Computed values

According to r2SCAN+rVV10, the reaction Ge-Se + H2 → Ge-H + H-Se of one molecule with one Ge-Se bond in GeSe (amorphous) (initial state with the molecule next to one representative site: d(Ge–Se) = 2.52 Å, ∠Ge–Se–Ge = 109°, attacked Ge neighbors 3 Se, leaving Se neighbors 2 Ge) (remark: a learned potential made the glass) has a d(Ge–Se) between the attacked and leaving atoms of 2.52 angstrom, a d(Ge–H) between the attacked atom and the attacking atom from the molecule of 2.95 angstrom, an internuclear distance r between the attacking and transferred H atoms of the molecule of 0.75 angstrom and a Se···H distance (leaving atom to transferred atom) of 2.64 angstrom.
According to r2SCAN+rVV10, the reaction Ge-Se + HBr → Ge-Br + H-Se of one molecule with one Ge-Se bond in GeSe<sub>2</sub> (amorphous) (post-reaction structure for one scissile bond (2.5 Å, chosen for a low TS), attacked Ge center bound to 3 Se, leaving-group Se to 2 Ge at 93° to the scissile bond) (remark: a learned potential made the glass) has a d(Ge–Se) between the attacked and leaving atoms of 3.46 angstrom, an internuclear distance r between the attacked germanium and the bromine of the attacking molecule of 2.49 angstrom, a separation between the incoming molecule's Br and the transferred H of 2.30 angstrom and a Se···H distance (leaving atom to transferred atom) of 1.50 angstrom.